DFT results

Within GGA-PBEsol, MnFeGe [Pnma] is found to have a density of states within about 0.4 eV of the Fermi level of 0.585 states/eV per atom, a spin polarisation near the Fermi level of -45.76 %, a shear modulus (Hill average) of 64.11 GPa, a Young's modulus (Hill average) of 171.0 GPa, a largest spin moment on one atom of 2.933 μB and a Poisson's ratio (Hill average) of 0.334.
Neutral interstitial B in tetragonal GaSc$_2$YN [P4/mmm, #123] (30-atom supercell, referenced to the pure elements) was studied in GGA-PBEsol, where its defect formation energy equals 0.44 eV.
Within PBEsol+DMFT, a (110) film of Ti2CO (about 8 Å thick) is found to have a largest lasting moment of a d shell in the paramagnet of 0.152 μB, a largest instantaneous moment of a d shell of 1.546 μB and a mass enhancement of the quasiparticles of 1.217.
Within MACE-MPA-0 (machine-learned potential), Ti3FeRh2 [P4/mmm] is found to have a volume of 14.4 Å³/atom.
tetragonal Fe$_3$RuSr$_4$O$_{12}$ [P4/mmm, #123] was studied in r2SCAN+rVV10, where its density of states within about 0.4 eV of the Fermi level equals 0.156 states/eV per atom, its spin polarisation near the Fermi level equals 18.46 % and its largest spin moment on one atom equals 3.790 μB.
hexagonal GaNiTi$_4$N$_2$ [P-6m2, #187] was studied in PBEsol+DMFT, where its largest lasting moment of a d shell in the paramagnet equals 0.120 μB and its largest instantaneous moment of a d shell equals 1.550 μB.
Within r²SCAN, Heusler InPd$_2$Dy is found to have a density of states within about 0.2 eV of the Fermi level of 2.199 states/eV per atom, a mean Fermi velocity of 1.819 10⁵ m/s, a spin polarisation near the Fermi level of -77.98 % and a largest spin moment on one atom of 4.733 μB.
A Fe substitutional in alpha-Sn [Fd-3m, #227] (12.5% Fe substitution) was studied in r²SCAN, where its lattice constant a equals 6.439 Å, its mean distance from the doped site to its 4 nearest neighbours equals 2.650 Å and its change in volume per atom equals -5.696 %.